Simulation summary

- B2 AlCo: vdW-DF-cx DOS within ~0.2 eV of EF 0.409 states/eV per atom